Task: estimate the PET-OMat-S (machine-learned potential) result for delta-Pd2Al3 [P-3m1].
Answer: atomic volume 16 Å³ per atom